Simulation summary

[rev-vdW-DF2] H2* dissociation to 2 H* on TaSi2(10-12) (Si-terminated, 9.2 Cl/nm² precoverage), surface cell area 1.53 nm² (remark: the layer has a lower arrangement that the search missed; the surface itself rearranges; counts from the reactant's rearranged layer; the top may be too high, as its layer is in a higher form than the reactant's; may include a further rebuilding of the surface; the layer is metastable; getting through the layer probably has a higher barrier): breaking H–H bond length in the transition state = 1.24 Å, imaginary frequency of the transition state (magnitude, rigid slab) = 737 cm⁻¹, net QTAIM charge on the adsorbate in the transition state = -0.52 e, ΔZPE‡ (forward) = 0.06 eV
[HSE06 ΔSCF on r2SCAN geometries] diamond-cubic germanium in Fd-3m, No. 227, nearest-neighbor Sn_Ge–Li_i pair, at the measured lattice, charge +1, atom: Ge with 3 Ge at 2.43 to 2.47 Å, 1 Li at 2.56 Å and 1 Sn at 2.63 Å, 2.6 Å from the defect (remark: such values missed their lab check; one k-point can split like atoms by about 0.3 eV): EB(Ge 2p) − EB(Ge 2p, perfect crystal) = 0.25 eV
[HISS] beta-silicon nitride in P63/m, No. 176, nearest-neighbor Ti_Si–V_N pair, N site in a shell of 3 Si, mean radius 1.74 Å, charge states -1 and -2 with net moments of 0 μB and 1 μB respectively, the -1 state being metastable (remark: such barriers missed their lab check, and real ones can be far lower): classical electron capture barrier at charge -1 from the configuration coordinate diagram = 1.54 eV, Marcus-theory energy barrier to electron capture, initial charge -1 = 1.38 eV
[r2SCAN+rVV10//rev-vdW-DF2] reaction Cu(acac)2(g) + 15 H2O2(g) → Cu(s) + 2 CH2CO(g) + 6 CO2(g) + 20 H2O(g), acac: acetylacetonate (remark: this method missed its lab check, putting depositions too far uphill): ZPE-uncorrected reaction energy (electronic energies only) = -45.01 eV, reaction free energy at 200 °C with each gas at 1 bar = -53.61 eV, reaction free energy at 300 °C with each gas at 1 bar = -55.28 eV, reaction free energy at 400 °C with each gas at 1 bar = -56.91 eV
[harmonic transition-state theory on optB88-vdW//rev-vdW-DF2] the reaction AlI3* → AlI2* + I* on Al/Ir-terminated IrAl(110) precovered with 2.9 CH2CHCH2 per nm², 1.02 nm² cell (remark: the same calculation in rev-vdW-DF2 missed its lab check on clean surfaces' barriers; the saddle has no imaginary mode on a rigid slab; may be too fast, as any rise to the separated fragments isn't counted): 200 °C forward rate constant, log10(k/s⁻¹) = 9.5, 300 °C forward rate constant, log10(k/s⁻¹) = 10.1, 400 °C forward rate constant, log10(k/s⁻¹) = 10.5, log10 of the probability of reaction per impinging gas molecule at 300 °C, provided the layer does not block it = 0.0
[r2SCAN+rVV10//rev-vdW-DF2] reaction HCOOH* → CHOH* + O* on Ru(10-15) precovered with 2.2 TMM per nm², 1.35 nm² cell, tmm: trimethylenemethane (remark: the same calculation in rev-vdW-DF2 missed its lab check on clean surfaces' barriers; the layer rearranges into a lower form than its reference; the layer has a lower arrangement that the search missed; counts from the reactant's rearranged layer; the search may have missed a lower arrangement of the layer): reverse barrier referenced to the products adsorbed separately = 1.56 eV
[ωB97M-V/C-PCM//B3LYP-D4] cleavage of the Ge–Si bond by aqueous OH⁻ in the Ge(SiH3)(OH)2-SiH3 cluster model of SiGe, with 4 extra explicit water molecules and 1 M etchant, via an associative route (remark: this method missed its lab check; the change with temperature is unreliable; ωB97M-V's barriers for Ge and SiGe are far above those from measured etch rates): log10 of the per-bond transition state theory rate in s⁻¹ at 80 °C in 1 M etchant = 1.9
[r²SCAN] a-In–Ga–Zn–O with cation ratio In:Ga:Zn = 3:2:1, O atom (bonded to 2 In, 1 Ga and 1 Zn; 3.10 Å from the defect) at interstitial H (charge +1; as a hydroxyl; nearest metals Ga at 2.5 Å, In at 2.6 Å, In at 2.7 Å, In at 2.8 Å and In at 2.8 Å) (remark: such values missed their lab check; a learned potential made the glass): ¹⁷O quadrupolar coupling constant C_Q = 2.49 MHz, η (EFG) = 0.88
[r2SCAN ΔSCF] amorphous indium zinc oxide with an atomic In:Zn ratio of 1:1, In atom (with a share of the trapped electrons; neighbours O at 2.16, 2.26, 2.27, 2.29 and 2.29 Å; nearest metal Zn at 3.13 Å; 1.96 Å from the defect) at an O vacancy (charge 0; the missing O was bonded to 3 In; nearest metals In at 2.0 Å, In at 2.3 Å, In at 2.6 Å, Zn at 3.2 Å and Zn at 3.3 Å) (remark: not checked against measurements; a learned potential made the glass; it may ionize in a larger cell): In 3d BE shift vs. mean In BE of the defect-free film = -0.58 eV
[r²SCAN] titanium in P63/mmc, No. 194, Cd diffusion by exchange with a vacancy, substituting for Ti, as a complex with a vacant Ti site (remark: a structure wasn't relaxed in its final electronic state): local magnetic moment on Cd in the transition state = 0.02 μ_B, defect relaxation volume in the saddle-point configuration = -3.0 Å^3, minimum Cd-Ti distance at the transition state = 2.69 Å
[HSE] hexagonal gallium(III) nitride, nearest-neighbor As_N–Mn_Ga pair, charge -1, spin 5/2, about C3v symmetry, nucleus: Ga with 4 N at 1.95 to 1.96 Å, 4.64 Å from the atom with the most spin (remark: the isotropic part lacks core polarization): isotropic hyperfine parameter a(⁶⁹Ga) = 17.3 MHz, ⁶⁹Ga anisotropic hyperfine parameter b (A∥ = a + 2b) = 0.95 MHz
[DD-r2SCAN] wurtzite zinc(II) oxide in P63mc, No. 186, nearest-neighbor In_Zn–Li_Zn pair, lowest formation energy configuration for each q (remark: not checked against measurements): V_rel (q = 0) = 3.2 Å^3, slope of the defect formation energy versus biaxial strain in the (001) plane (tensile positive) for charge state 0 = -66 meV/%, strain derivative of the defect formation energy for uniaxial stress along [100] (tensile strain positive), charge state 0, minimum over defect orientations = -19 meV/%, strain sensitivity of the defect formation energy under [100] uniaxial tensile stress, signed maximum over orientations (q = 0) = -16 meV/%